TiIr6Zn5 (Cmmm) by DFT (r2SCAN) => unscreened plasma energy of free electrons 5.78 eV, least unscreened plasma energy over polarisations 5.50 eV, lowest plasmon 20.06 eV, sunlight absorbed by an opaque piece 41 %, daylight through a 10 nm film 26 %, width of hyperbolic range 0.00 eV
Y2PdPt (P21/m) by DFT (r2SCAN) => unscreened plasma energy of free electrons 4.35 eV, least unscreened plasma energy over polarisations 3.33 eV, lowest plasmon 11.82 eV, sunlight absorbed by an opaque piece 44 %, daylight through a 10 nm film 31 %, width of hyperbolic range 0.00 eV